First-principles data

[PBE+D3(BJ)] 2H-WSe2: lowest ω_opt(Γ) (< 0 if imaginary) = 26.79 1/cm
[GGA-PBE] Hf2CSi in No. 166, -2% biaxial strain in the (0001) plane (remark: doubtful): E_strained − E_unstrained = 10.21 meV/atom
[PET-OMat-S (machine-learned potential)] M'-YTaO4 in P2/c, -3.6% biaxial strain in the (001) plane, other dimensions held: E_strained − E_unstrained = 33.98 meV/atom, average in-plane stress (tensile positive) = -13.43 GPa
[WC] LaIn6 in No. 125, -1.5% uniaxial strain along [100]: average DOS within approximately ±0.4 eV of the Fermi level = 0.267 states/eV per atom
[revPBE+D3(BJ)] Si2Bi3PO14 in No. 1: conduction-band effective mass = 0.69 m_e
[PET-OMat-S (machine-learned potential)] ilmenite CoMnO3, -3% uniaxial strain along [0001]: E_strained − E_unstrained = 5.227 meV/atom, uniaxial normal stress (compression negative) = -5.500 GPa
[PBE+U] Mn4BiB3O10 in No. 8: maximum atom-resolved spin moment = 4.650 μB
[GGA-PBEsol] Cr3Ge in Pm-3n, on the lattice of Cr3Si: average nearest-neighbor distance = 2.299 Å, mean Ge-site bond distance (CN = 12) = 2.496 Å
[PBE0@PBE] Cs2Pb2Cl5Br in No. 65: calculated direct band gap = 3.301 eV
[GGA-PBE] Ba2SnTiO6 in No. 99: total energy with respect to the Amm2 structure = -2.36 meV/atom
[r²SCAN+rVV10] AlPSe3 in No. 148: cell volume per atom = 22.4 A^3/atom
[GGA-PBE] NiIn2 in I4/mmm: average DOS within approximately ±0.2 eV of the Fermi level = 0.562 states/eV per atom
[r²SCAN] CoNi2Si6 in No. 71, at 10 GPa: lattice parameter a = 3.713 Å, cell parameter along the b axis = 5.263 Å, c = 11.13 Å, density = 5.265 g/cm³, average nearest-neighbor distance = 2.264 Å, shortest Ni–X distance (X in the first shell) = 2.279 Å
[LDA] CsCl-type RuSi in No. 221, at 4.5 GPa (remark: doubtful: it includes the strain energy of another functional's geometry): enthalpy relative to the P213 phase = -24.20 meV/atom
[LDA] MgAg4Sn in No. 216 (remark: doubtful): average DOS within approximately ±0.2 eV of the Fermi level = 0.190 states/eV per atom
[MACE-MPA-0 (machine-learned potential)] In3Sc3B2N8 in P3m1: lowest ω_opt(Γ) (< 0 if imaginary) = -283.9 1/cm
[GGA-PBEsol] Gd2GaAlO6 in No. 12: Gd-site bond distance averaged over the first neighbor shell = 2.296 Å
[PBE+D3(BJ)] Zn3Cu5O8 in P4mm: calculated Eg = 0.00 eV
[GGA-PBEsol] CdSn3S2Se2 in R-3m, -0.5% biaxial strain in the (0001) plane: calculated Eg = 0.00 eV
[r²SCAN] ZrTiP2Cl2, atomically thin sheet: lattice parameter a = 3.602 Å, cell parameter along the b axis = 6.237 Å, average nearest-neighbor distance = 2.489 Å, thickness excluding van der Waals radii = 3.015 Å
[r²SCAN] Au4N3Cl3 in No. 5, +1% uniaxial strain along [010]: calculated direct band gap = 0.928 eV
[GW (G₀W₀@PBE)] Ga4Te3S in P3m1, -2% biaxial strain in the (0001) plane: calculated direct band gap = 1.019 eV
[GGA-PBEsol] Sc4In4AlGaN10 in No. 6: calculated Eg = 1.71 eV
[HSE06+D3(BJ)] rutile GeO2, +0.75% uniaxial strain along [110]: calculated Eg = 3.02 eV; vs measured: unstrained GeO2 (rutile, P42/mnm): band gap 4.68 eV
[PBE+U] Sr3InNiO6 in No. 167: formation energy per atom = -2.41 eV per atom
[GGA-PBEsol] Na2ZnBr4 in No. 62, +1.6% biaxial strain in the (001) plane: direction-averaged hole mass mh (harmonic mean) = 0.899 m_e, E_strained − E_unstrained = 0.648 meV/atom, average in-plane stress (tensile positive) = 0.325 GPa
[PBE+U] K2Na4Ni2O5 in No. 136: maximum atom-resolved spin moment = 1.580 μB
[GGA-PBE] LiBaBi in No. 189, +1% uniaxial strain along [0001] (remark: without LO-TO splitting): highest phonon wavenumber at q = 0 (without LO–TO splitting) = 237 1/cm
[LDA] TiFePtNi in No. 47: net magnetic moment μ = 0.42 μ_B/atom
[GGA-PBEsol] LaScInN3 in No. 44: density = 6.530 g/cm³, average nearest-neighbor distance = 2.233 Å, lattice parameter a = 3.493 Å, cell parameter along the b axis = 4.544 Å, mean La-site bond distance (CN = 6) = 2.521 Å
[GGA-PBE] MgZn5O6 in Cm: direction-averaged hole mass mh (harmonic mean) = 0.615 m_e
[GGA-PBEsol] AuCuSb in No. 129, on the lattice of AuCuAs: average DOS within approximately ±0.2 eV of the Fermi level = 0.286 states/eV per atom